Calculated properties

amorphous SiO2 surface with 4.1 OH groups per nm², band of the Si-O stretch of OH bonded to Si (mixed with the motion of the slab's own bonds; the lower in wavenumber of 2 such; 3 modes per cell), computational cell 1.5 nm² in area; DFT-PBEsol (remark: not checked against measurements; one small patch, and a learned potential made the glass); infrared intensity per cell for polarization perpendicular to the surface 64 km/mol